DFT results

Task: estimate the r2SCAN shifted to the HSE06 gap result for tetragonal Ta₂CaCs₂O₇ (I4/mmm).
Answer: refractive index at long wavelengths 1.97, electronic permittivity 3.88, refractive index at 589 nm 2.01, birefringence at long wavelengths 0.047, birefringence at 589 nm 0.047 and Abbe number 33

Q: What does r2SCAN shifted to the HSE06 gap give for orthorhombic Be₂Na₂Si₃O₉ (Pnma)?
A: The refractive index at long wavelengths is 1.53, the electronic permittivity is 2.33, the refractive index at 589 nm is 1.54, the birefringence at long wavelengths is 0.019, the birefringence at 589 nm is 0.020 and the Abbe number is 80.

Task: estimate the r2SCAN+rVV10 shifted to the HSE06 gap result for monoclinic Rb₃AsBr₆ (P2₁/c).
Answer: refractive index at long wavelengths 1.94, electronic permittivity 3.75, refractive index at 589 nm 2.03, birefringence at long wavelengths 0.013, birefringence at 589 nm 0.015 and Abbe number 13

Q: What does r2SCAN shifted to the HSE06 gap give for Ag(OH)F (P212121)?
A: The refractive index at long wavelengths is 2.72, the electronic permittivity is 7.40, the refractive index at 589 nm is 3.54, the birefringence at long wavelengths is 0.529, the birefringence at 589 nm is 0.435 and the onset of direct absorption at 1 per μm is 1.80 eV.

Task: estimate the r2SCAN shifted to the HSE06 gap result for orthorhombic LiHSeO₃ (P2₁2₁2₁).
Answer: refractive index at long wavelengths 1.69, electronic permittivity 2.86, refractive index at 589 nm 1.71, birefringence at long wavelengths 0.121, birefringence at 589 nm 0.130 and Abbe number 42

Q: What does r2SCAN shifted to the HSE06 gap give for tetragonal InPd₂Zr₂Sb (I4̄2d)?
A: The refractive index at long wavelengths is 4.41, the electronic permittivity is 19.4, the refractive index at 589 nm is 4.92, the birefringence at long wavelengths is 0.007, the birefringence at 589 nm is 0.402 and the onset of direct absorption at 1 per μm is 0.82 eV.

Q: What does r2SCAN+rVV10 shifted to the HSE06 gap give for rhombohedral Co(NH₃)₃(CN)₃ (R3̄)?
A: The refractive index at long wavelengths is 1.65, the electronic permittivity is 2.73, the refractive index at 589 nm is 1.67, the birefringence at long wavelengths is 0.008, the birefringence at 589 nm is 0.008 and the Abbe number is 53.

Task: estimate the r2SCAN shifted to the HSE06 gap result for orthorhombic Nb₂BaNa₂O₇ (Imm2).
Answer: refractive index at long wavelengths 2.03, electronic permittivity 4.10, refractive index at 589 nm 2.08, birefringence at long wavelengths 0.070, birefringence at 589 nm 0.078 and Abbe number 26

Task: estimate the r2SCAN+rVV10 shifted to the HSE06 gap result for triclinic InCs₃P₂ (P1̄).
Answer: refractive index at long wavelengths 2.54, electronic permittivity 6.43, refractive index at 589 nm 2.99, birefringence at long wavelengths 0.214, birefringence at 589 nm 0.401 and onset of direct absorption at 1 per μm 1.66 eV

Q: What does r2SCAN shifted to the HSE06 gap give for trigonal SnRb₂F₆ (P3̄m1)?
A: The refractive index at long wavelengths is 1.45, the electronic permittivity is 2.10, the refractive index at 589 nm is 1.46, the birefringence at long wavelengths is 0.013, the birefringence at 589 nm is 0.013 and the Abbe number is 97.

Task: estimate the r2SCAN+rVV10 shifted to the HSE06 gap result for orthorhombic C₄H₁₄F₅N₂Sc (Ibam).
Answer: refractive index at long wavelengths 1.51, electronic permittivity 2.27, refractive index at 589 nm 1.51, birefringence at long wavelengths 0.008, birefringence at 589 nm 0.009 and Abbe number 85

Task: estimate the r2SCAN+rVV10 shifted to the HSE06 gap result for orthorhombic HgSrBaAs₂ (Cmc2₁).
Answer: refractive index at long wavelengths 3.31, electronic permittivity 11.0, refractive index at 589 nm 3.82, birefringence at long wavelengths 0.157, birefringence at 589 nm 0.355 and onset of direct absorption at 1 per μm 0.94 eV

Task: estimate the r2SCAN+U shifted to the HSE06 gap result for rhombohedral UTl₂RbCl₆ (R3).
Answer: refractive index at long wavelengths 1.77, electronic permittivity 3.12, refractive index at 589 nm 1.82, birefringence at long wavelengths 0.015, birefringence at 589 nm 0.016 and Abbe number 17

Q: What does r2SCAN+rVV10 shifted to the HSE06 gap give for triclinic SnK₂Se₃ (P1̄)?
A: The refractive index at long wavelengths is 2.18, the electronic permittivity is 4.75, the refractive index at 589 nm is 2.35, the birefringence at long wavelengths is 0.133, the birefringence at 589 nm is 0.141 and the onset of direct absorption at 1 per μm is 2.67 eV.

Q: What does r2SCAN shifted to the HSE06 gap give for orthorhombic In₂Te₃O₉ (Pnma)?
A: The refractive index at long wavelengths is 2.09, the electronic permittivity is 4.36, the refractive index at 589 nm is 2.15, the birefringence at long wavelengths is 0.094, the birefringence at 589 nm is 0.104 and the Abbe number is 24.

Q: What does r2SCAN shifted to the HSE06 gap give for orthorhombic PdAg₂Cl₂F₂ (Cmce)?
A: The refractive index at long wavelengths is 1.97, the electronic permittivity is 3.90, the refractive index at 589 nm is 2.05, the birefringence at long wavelengths is 0.092, the birefringence at 589 nm is 0.100 and the onset of direct absorption at 1 per μm is 3.03 eV.

Task: estimate the r2SCAN shifted to the HSE06 gap result for monoclinic PdBaIO₆ (C2).
Answer: refractive index at long wavelengths 2.05, electronic permittivity 4.20, refractive index at 589 nm 2.19, birefringence at long wavelengths 0.240, birefringence at 589 nm 0.384 and onset of direct absorption at 1 per μm 2.46 eV

Task: estimate the r2SCAN+U shifted to the HSE06 gap result for monoclinic MoNbCa₂O₆ (P2₁/c).
Answer: refractive index at long wavelengths 2.33, electronic permittivity 5.45, refractive index at 589 nm 2.59, birefringence at long wavelengths 0.029, birefringence at 589 nm 0.049 and onset of direct absorption at 1 per μm 2.46 eV

Task: estimate the r2SCAN shifted to the HSE06 gap result for ScTaCo2Bi2 (Pmn21).
Answer: refractive index at long wavelengths 4.29, electronic permittivity 18.4, refractive index at 589 nm 5.91, birefringence at long wavelengths 0.037, birefringence at 589 nm 0.393 and onset of direct absorption at 1 per μm 1.60 eV

Q: What does r2SCAN shifted to the HSE06 gap give for tetragonal AlGaHgS₄ (I4̄)?
A: The refractive index at long wavelengths is 2.35, the electronic permittivity is 5.53, the refractive index at 589 nm is 2.48, the birefringence at long wavelengths is 0.060, the birefringence at 589 nm is 0.070 and the Abbe number is 13.

Q: What does r2SCAN shifted to the HSE06 gap give for Bi3MnS6 (P21/m)?
A: The refractive index at long wavelengths is 3.32, the electronic permittivity is 11.0, the refractive index at 589 nm is 3.75, the birefringence at long wavelengths is 0.351, the birefringence at 589 nm is 0.591 and the onset of direct absorption at 1 per μm is 1.27 eV.

Task: estimate the r2SCAN+U+rVV10 shifted to the HSE06 gap result for CsGe2VBr8 (P-3).
Answer: refractive index at long wavelengths 2.11, electronic permittivity 4.45, refractive index at 589 nm 2.37, birefringence at long wavelengths 0.071, birefringence at 589 nm 0.320 and onset of direct absorption at 1 per μm 2.15 eV

Task: estimate the r2SCAN shifted to the HSE06 gap result for BaSr7Ti8O24 (Pm-3m).
Answer: refractive index at long wavelengths 2.24, electronic permittivity 5.01, refractive index at 589 nm 2.33, Abbe number 18, onset of direct absorption at 1 per μm 3.66 eV and theoretical onset above band gap 0.34 eV

Q: What does r2SCAN+rVV10 shifted to the HSE06 gap give for trigonal SnTbKCl₆ (P3̄1c)?
A: The refractive index at long wavelengths is 1.81, the electronic permittivity is 3.27, the refractive index at 589 nm is 1.86, the birefringence at long wavelengths is 0.063, the birefringence at 589 nm is 0.073 and the Abbe number is 23.